Computed values

When ordered Hf0.5Ti1.5Pd (#99) is calculated with r²SCAN+rVV10, the mean atomic volume is 16.6 Å³/atom.
We ran AM05 on O-site N (3-fold site) in Cu2O3Sr (#65) (1 in 18) and found that its near-Fermi-level density of states (DOS, window half-width ≈ 0.4 eV) is 0.364 states/eV per atom.
When neutral interstitial N in CsO6Te2 (#227) (36-atom cell) is calculated with HSE, the near-Fermi-level density of states (DOS, window half-width ≈ 0.4 eV) is 0.065 states/eV per atom.
When a neutral Ga antisite on the As site (site 2 of 6) in As6Ga4In3P (#1) (28-atom cell, from the pure elements) is calculated with HSE (remark: doubtful: it includes the strain energy of another functional's geometry), the ΔE_f is 2.53 eV.